First-principles data

We ran r2SCAN meta-GGA on LiB₂H₇ (P4₁22, #91) and found that its formation energy is -0.21 eV/atom.
We ran r²SCAN+U on Cs₄₅Ti₃O₂₈ (R3, #146) and found that its formation energy is -1.44 eV/atom.
When SrMg₄ (Fm-3m, #225) (no spin) is calculated with r2SCAN meta-GGA, the formation energy is -0.05 eV/atom.
We ran r²SCAN+U on CoMnAlO4 (Imma) and found that its formation energy is -2.31 eV/atom.
When InGa₃Sb₄ (P-42₁m, #113) is calculated with r²SCAN+rVV10, the formation energy is -0.20 eV/atom.
When Ca₃AlAs₃ (Pnma, #62) is calculated with r2SCAN meta-GGA, the formation energy is -1.27 eV/atom.
When BaWCu₂ (R-3m, #166) is calculated with r2SCAN meta-GGA, the formation energy is 0.36 eV/atom.
When Sc₃FeC₄ (Immm, #71) is calculated with r2SCAN meta-GGA, the formation energy is -0.50 eV/atom.
When InNbRuS5 (I-4) is calculated with r²SCAN+rVV10, the formation energy is -0.85 eV/atom.
We ran r2SCAN meta-GGA on FeWN₂ (P6₃/mmc, #194) and found that its formation energy is -0.40 eV/atom.
When Sr₃YFeN₄ (P-1, #2) is calculated with r2SCAN meta-GGA, the formation energy is -0.96 eV/atom.
When NbFe6Ga3Al2 (P2/m) is calculated with r2SCAN meta-GGA, the formation energy is -0.11 eV/atom.
When NaTi(CN2)2 (Pbcn) is calculated with r2SCAN meta-GGA, the formation energy is -0.62 eV/atom.
When FeIn₂Te₄ (Cm, #8) is calculated with r2SCAN meta-GGA, the formation energy is -0.31 eV/atom.
When Zn₃Be₃Se₄S₂ (I-42d, #122) is calculated with r2SCAN meta-GGA, the formation energy is -0.94 eV/atom.
We ran r2SCAN meta-GGA on Ho₂OsAl₃ (P6₃/mmc, #194) and found that its formation energy is -0.67 eV/atom.